DFT results

compound & case & method & remark & energy of the transition state less that on the clean surface, both relative to the gas [eV] \\
\hline
reaction Rh(EtCp)* → Rh(cyclo[C(CHCH3)CHCHCHCH])* + H* on Rh(111) precovered with 4.0 N per nm² & 1.01 nm² cell & r²SCAN+rVV10//rev-vdW-DF2 & the same calculation in rev-vdW-DF2 missed its lab check on clean surfaces' barriers; the slab's lower magnetic state isn't used; it binds differently on the clean surface & -0.13 \\
reaction Al(CH3)3* → Al(CH3)2* + CH3* on Al/Sc-terminated Al3Sc(111) precovered with 8.6 Cl per nm² & 1.16 nm² cell & rev-vdW-DF2 & this method missed its lab check on clean surfaces' barriers; it binds differently on the clean surface & 1.42 \\
reaction Ni(iPr-amd)2* → Ni(CH3CH(CH3)NC(CH3)NC(CH3)CH3)(iPr-amd)* + H* on Al/Ni-terminated NiAl(110) precovered with 21.9 Ni per nm² & 1.64 nm² cell, iPr-amd: N,N'-diisopropylacetamidinate & RPBE//rev-vdW-DF2 & the barrier may be far too high, as the path may not begin at the reactant's lowest pose; the surface itself rearranges; the clean surface was searched harder than the layer; it binds differently on the clean surface & -1.05 \\
reaction HCOOH* → HCO* + OH* on Ru(10-15) precovered with 0.6 cymene per nm² & 1.69 nm² cell, cymene: p-cymene & RPBE//rev-vdW-DF2 & the search may have missed a lower arrangement of the layer; the clean surface's value is doubtful; the clean surface's cell may differ in width & 0.20 \\
H₂(ads) → 2 H(ads) on Ir(111) covered with 7.8 CH nm⁻² & 1.03 nm² cell & r²SCAN+rVV10//rev-vdW-DF2 & the same calculation in rev-vdW-DF2 missed its lab check on clean surfaces' barriers; a stray imaginary mode, so a lower structure may lie near; the saddle is mainly another motion than the bond's breaking; the clean surface's value is doubtful & 0.13 \\
reaction MoH2Cp2* → MoH2(cyclo[CCHCHCHCH])(Cp)* + H* on Mo(110) precovered with 4.6 NH per nm² & 1.75 nm² cell & optB88-vdW//rev-vdW-DF2 & the same calculation in rev-vdW-DF2 missed its lab check on clean surfaces' barriers; the clean surface's value is doubtful & 0.90 \\
Si₃H₈* dissociation to SiH₃SiHSiH₃* + H* over Cl-precovered (10.3 nm⁻²), Si-terminated C54-TiSi₂(111) & 1.36 nm² cell & optB88-vdW//rev-vdW-DF2 & the same calculation in rev-vdW-DF2 missed its lab check on clean surfaces' barriers; the layer has a lower arrangement that the search missed; the surface itself rearranges; counts from the reactant's rearranged layer; the top may be too high, as its layer is in a higher form than the reactant's; may include a further rebuilding of the surface; the clean surface was searched harder than the layer; it binds differently on the clean surface; the clean surface's value is doubtful & 2.29 \\
reaction Al(CH3)2Cl* → Al(CH3)Cl* + CH3* on Al/Co-terminated CoAl(110) precovered with 1.9 (EtCp) per nm² & 1.6 nm² cell & rev-vdW-DF2 & this method missed its lab check on clean surfaces' barriers; the clean surface's value is doubtful; the clean surface's cell may differ in width & 0.10 \\
reaction Cu(acac)2* → Cu(acac)* + acac* on Al-terminated θ-CuAl2(001) precovered with 5.5 C2H5 per nm² & 1.83 nm² cell, acac: acetylacetonate & r²SCAN+rVV10//rev-vdW-DF2 & the same calculation in rev-vdW-DF2 missed its lab check on clean surfaces' barriers; the surface itself rearranges; the layer rearranges into a higher form than its reference, and a lower one may exist; getting through the layer probably has a higher barrier; it binds differently on the clean surface; the clean surface's value is doubtful & 3.48 \\
reaction Ni(CH2CHCH2)(Cp)* → Ni(CH2CHCH2)* + (Cp)* on Ni/Si-terminated NiSi(111) precovered with 13.0 Si per nm² & 1.16 nm² cell & RPBE//rev-vdW-DF2 & the clean surface was searched harder than the layer; DFT didn't follow the whole path; it binds differently on the clean surface; the clean surface's value is doubtful & 1.32 \\